Calculated properties

bare Ir(111) surface, surface Ir atom (bonded to 9 Ir, and to 2 C of the adsorbate; 0.2 Å above the adsorbate-free surface's top heavy atom; one of 2 alike) beside reacted MgCp2 (split into C5H5Mg (on Ir) and C5H5 (on Ir)), adsorbed at a surface density of 0.98 × 10¹⁴ per cm² / r2SCAN ΔSCF on r2SCAN+rVV10 geometries (remark: its lab check passed, but had no case like this; other products may be lower) / Ir 4f7/2 core-level binding energy (CLBE, Fermi-level reference, aligned to one measured peak): 60.62 eV / E$_{B}$(Ir 4f7/2) − E$_{B}$(substrate Ir 4f7/2): -0.19 eV / initial-state part of BE(Ir 4f7/2) − BE(substrate Ir 4f7/2): -0.37 eV / Ir 4f7/2 final-state shift vs. the substrate line: 0.18 eV